DFT results

With r²SCAN ΔSCF on r²SCAN+rVV10 geometries, we obtain for a surface O atom (bonded to 2 Zr, and to C of the adsorbate; 0.6 Å below the adsorbate-free surface's top heavy atom) beside intact adsorbed CF3COOH on ZrO2(-111) (monoclinic, hydroxylated, bridging OH at 4.5 nm⁻²) (at a coverage of 0.75/nm²) (remark: its lab check passed, but had no case like this; at best metastable, as a reacted form is lower; a bond of the surface opens) an O 1s BE (vs. E_vac of the adsorbate-free surface, one-point calibration to experiment) of 536.41 eV, a ΔE_B(O 1s) relative to the substrate line of 1.75 eV, an O 1s BE shift from the substrate line (initial-state part only) of 1.10 eV and an O 1s final-state shift vs. the substrate line of 0.65 eV. With PBEsol ΔSCF on r²SCAN+rVV10 geometries, we obtain for a surface O atom (bonded to Si, and to Ru of the adsorbate; 0.3 Å below the adsorbate-free surface's top heavy atom) beside the adsorbed product of the step O-Ru(C5H5)* + H2O + H2O → O-Ru(OH)* + CpH + H2O (earlier: RuCp2 binds at O-H and loses Cp as CpH) on hydroxylated α-cristobalite SiO2(101) (single silanols, 4.9 OH/nm²) (at a coverage of 0.61/nm²) (remark: its lab check passed, but had no case like this; the product may have lower forms) an O 1s BE (vs. E_vac of the adsorbate-free surface, one-point calibration to experiment) of 536.55 eV and a ΔE_B(O 1s) relative to the substrate line of -1.40 eV.